According to r²SCAN, a Zn atom (bonded to 4 O; 2.47 Å from the defect) at interstitial H (charge -1; as H on metal; nearest metals Zn at 1.6 Å, Zn at 1.7 Å, Zn at 2.3 Å, Zn at 2.5 Å and Ga at 2.9 Å) in amorphous Ga-Zn-O with Ga:Zn = 1:2 (remark: such values missed their lab check; a learned potential made the glass; usually not the lowest form at this charge) has a ⁶⁷Zn quadrupole coupling constant (C_Q) of -14.7 MHz and an EFG asymmetry parameter η of 0.22.
At the r²SCAN level, a Zn atom (bonded to 5 O; 3.96 Å from the defect) at interstitial H (charge -1; as H on metal; nearest metals Zn at 1.7 Å, Zn at 2.0 Å, Zn at 2.4 Å, Zn at 2.5 Å and Zn at 2.9 Å) in amorphous Ga-Zn-O with Ga:Zn = 1:5 (remark: such values missed their lab check; a learned potential made the glass; usually not the lowest form at this charge) shows a ⁶⁷Zn quadrupole coupling constant (C_Q) of -11.1 MHz and an EFG asymmetry parameter η of 0.27.
At the LAK on r2SCAN geometries level, a Zn atom (bonded to 4 O; 3.99 Å from the defect) at interstitial H (charge -1; as a hydroxyl; nearest metals Zn at 2.2 Å, Zn at 2.3 Å, Zn at 2.4 Å, Zn at 2.4 Å and Zn at 2.5 Å) in amorphous In-Zn-O with In:Zn = 1:5 (remark: such values missed their lab check; a learned potential made the glass; metals trap two of the electrons, and in HSE06 such forms are almost never as stable as charge +1; includes a lasting rearrangement of the glass) shows a ⁶⁷Zn quadrupole coupling constant (C_Q) of 29.7 MHz.